Calculated properties

Calculations on Co2 Pt1 in P-3m1, trigonal (+2% biaxial strain parallel to (0001)) with WC yield a computed VBM–CBM gap of 0.00 eV.

Calculations on Ga5AsSb4 in I-4 (+1.5% biaxial strain in the (110) plane) with MACE-MPA-0 (machine-learned potential) yield a mean atomic volume of 29.0 Å³ per atom.

With PET-OMat-S (machine-learned potential), we obtain for TaMo3Pt2Co2 in Fmm2 a Voigt–Reuss–Hill shear modulus of 92.39 GPa, an aggregate Young's modulus Y (VRH) of 244.8 GPa, a Poisson's ratio (Voigt–Reuss–Hill average) of 0.325, a longitudinal wave velocity of the polycrystalline aggregate of 5.045 km s⁻¹, a transverse wave speed cT in a polycrystalline solid of 2.571 km s⁻¹ and a Debye temperature from elastic wave velocities of 351.7 K.

Calculations on F6 Os1 Sr1 in R-3m, rhombohedral with r²SCAN yield a magnetic moment of 0.25 μB/atom.

Calculations on Fe1 I3 in P-31m, trigonal with rVV10 yield a largest local magnetic moment (spin contribution) of 0.901 Bohr magnetons.

With GGA-PBEsol, we obtain for ordered AgAl0.5In0.5STe in C2, monoclinic a mean atomic volume of 26.5 Å³ per atom.

With HSE06+D3(BJ), we obtain for C5H12N2S in P2_1/c, monoclinic (P = 0.5 GPa) (remark: doubtful: the cell isn't fully relaxed) an electron band mass of 3.05 m0.

Calculations on Ca1 O4 Pu1 in R-3m, rhombohedral with HSE (remark: doubtful) yield a computed VBM–CBM gap of 0.00 eV.

Calculations on Sn3 Ti2 in Fdd2, orthorhombic with r²SCAN yield a D_calc of 7.005 g cm⁻³, an average nearest-neighbor distance of 2.816 Å, an a of 12.29 Å, a unit-cell parameter b of 13.38 Å, a unit-cell edge length c of 5.214 Å and a ⟨d⟩ from the Sn site to its 12 NNs of 3.175 Å.

Calculations on H4GeNCl3 in R3 (on the lattice of H4SnNCl3) with HSE06+BSE yield a n(589 nm) with excitonic effects of 2.052.

Calculations on Cu1 Ir1 O4 in Cmmm, orthorhombic with MACE-MPA-0 (machine-learned potential) yield a mean atomic volume of 10.9 Å³ per atom.

Calculations on Ba2 La1 O6 Ru1 in R-3, rhombohedral (uniaxial [0001] strain of +3%) with LDA yield a magnetic moment of 0.29 μB/atom.